Calculated properties

1. V5FeSi2 (P-4m2): r²SCAN worst-axis ρ$_{0λ}$ 29.1 ×10⁻¹⁶ Ω m²
2. YRu2GeSi (I4mm): r²SCAN EFG V$_{zz}$ (Ge) 4.51 ×10²¹ V/m², Ge quadrupolar asymmetry parameter η$_{Q}$ 0.00, modulus of the germanium nuclear quadrupole coupling e²Qq/h 21.4 MHz, highest-frequency Ge NQR line 3.57 MHz, EFG V$_{zz}$ (Si) 3.34 ×10²¹ V/m², Si quadrupolar asymmetry parameter η$_{Q}$ 0.00